With CCSD(T)//PBE0-D3(BJ), we obtain for the gas-phase reaction SbF3 + H2O → SbF2(OH) + HF (remark: not checked against measurements) an enthalpy of reaction at 298 K of 22.7 kJ mol⁻¹. Calculations on the gas-phase ligand exchange Ti(CH3)2Cp2 + AlH3 → TiH(CH3)Cp2 + AlH2(CH3) with r2SCAN-D4//ωB97X-D3(BJ) (remark: not checked against measurements) yield a ΔH_rxn at 298 K of -34.1 kJ mol⁻¹. With ωB97M-V//ωB97X-D3(BJ), we obtain for the gas-phase protolysis Ni(tmeda)Cl2 + HI → Ni(tmeda)ClI + HCl (tmeda: tetramethylethylenediamine) (remark: this method missed its lab check on transition metals' reaction enthalpies) a ΔH_rxn at 298 K of -15.5 kJ mol⁻¹, a Gibbs free energy of reaction at 100 °C and 1 bar of -14.9 kJ mol⁻¹, a Gibbs free energy of reaction at 200 °C and 1 bar of -14.4 kJ mol⁻¹, a Gibbs free energy of reaction at 300 °C and 1 bar of -13.9 kJ mol⁻¹ and a Gibbs free energy of reaction at 400 °C and 1 bar of -13.4 kJ mol⁻¹. Calculations on the gas-phase reaction TaO(OiPr)3 → TaO(OH)(OiPr)2 + propene with ωB97M-V//PBE0-D3(BJ) (remark: not checked against measurements) yield an enthalpy of reaction at 298 K of 71.8 kJ mol⁻¹, a reaction free energy at 298 K and 1 bar of 14 kJ mol⁻¹, a reaction free energy at 500 K and 1 bar of -28 kJ mol⁻¹ and a reaction free energy at 700 K and 1 bar of -70 kJ mol⁻¹. With ωB97M(2)//PBE0-D3(BJ), we obtain for the gas-phase reaction Ir(iPr-amd)(cod) + H2 → IrH(cod) + HiPr-amd (cod: 1,5-cyclooctadiene, iPr-amd: N,N'-diisopropylacetamidinato) (remark: not checked against measurements) an enthalpy of reaction at 298 K of 188.8 kJ mol⁻¹. Calculations on the homogeneous gas reaction in which RhH(CO)₄ and SiH₂Cl₂ swap ligands to yield RhCl(CO)₄ and SiH₃Cl with r2SCAN-D4//ωB97X-D3(BJ) (remark: not checked against measurements) yield a ΔH_rxn at 298 K of 95.9 kJ mol⁻¹. With ωB97M-V//PBE0-D3(BJ), we obtain for the gas-phase reaction SeH(nPr) → Se + C3H8 (remark: not checked against measurements) an enthalpy of reaction at 298 K of 147.8 kJ mol⁻¹, a reaction free energy at 298 K and 1 bar of 115 kJ mol⁻¹, a reaction free energy at 500 K and 1 bar of 93 kJ mol⁻¹ and a reaction free energy at 700 K and 1 bar of 71 kJ mol⁻¹. With PW6B95-D3(BJ)//ωB97X-D3(BJ), we obtain for the protonolysis reaction TaI₅(g) + CH₃OH(g) → Ta(CH₃O)I₄(g) + HI(g) (remark: the same calculation in ωB97M-V missed its lab check on transition metals' reaction enthalpies) a ΔH_rxn at 298 K of -45.6 kJ mol⁻¹. With PBE0-D3(BJ), we obtain for the gas-phase reaction Al(CH3CH(CH2)CH3)2F → Al(CH3CH(CH2)CH3)(CH3CHCH2)F + CH3 (remark: not checked against measurements) an enthalpy of reaction at 298 K of 312.3 kJ mol⁻¹ and an entropy of reaction at 298 K and 1 bar of 169 J/(mol K). With r2SCAN-D4//PBE0-D3(BJ), we obtain for the gas-phase reaction Si(NMe2)4 + NH3 → Si(NH2)(NMe2)3 + HNMe2 (remark: not checked against measurements) an enthalpy of reaction at 298 K of 6.3 kJ mol⁻¹. With ωB97M-V//PBE0-D3(BJ), we obtain for the gas-phase reaction TaMe5 + H2O → TaMe4(OH) + CH4 (remark: not checked against measurements) an enthalpy of reaction at 298 K of -171.0 kJ mol⁻¹, a reaction free energy at 298 K and 1 bar of -173 kJ mol⁻¹, a reaction free energy at 500 K and 1 bar of -173 kJ mol⁻¹ and a reaction free energy at 700 K and 1 bar of -173 kJ mol⁻¹. With PW6B95-D3(BJ)//ωB97X-D3(BJ), we obtain for the gas-phase oxygen transfer Ir(acac) + N2O → IrO(acac) + N2 (acac: acetylacetonate) (remark: the same calculation in ωB97M-V missed its lab check on transition metals' reaction enthalpies; strong spin-orbit coupling is left out) a ΔH_rxn at 298 K of -314.1 kJ mol⁻¹. With CCSD(T)//PBE0-D3(BJ), we obtain for the gas-phase reaction Ir(allyl)(chd) + H2 → IrH(chd) + propene (chd: 1,3-cyclohexadiene) (remark: not checked against measurements) an enthalpy of reaction at 298 K of 100.5 kJ mol⁻¹. With ωB97M(2)//PBE0-D3(BJ), we obtain for the gas-phase reaction BH2(OtBu) → BH2(OH) + Me2C=CH2 (remark: not checked against measurements) an enthalpy of reaction at 298 K of 66.7 kJ mol⁻¹. Calculations on the gas-phase ligand exchange BCl3 + SiH4 → BHCl2 + SiH3Cl with PW6B95-D3(BJ)//ωB97X-D3(BJ) (remark: not checked against measurements) yield a ΔH_rxn at 298 K of -13.0 kJ mol⁻¹. With ωB97M(2)//PBE0-D3(BJ), we obtain for the gas-phase reaction InCl2(NHMe) → InHCl2 + HN=CH2 (remark: not checked against measurements) an enthalpy of reaction at 298 K of 109.1 kJ mol⁻¹.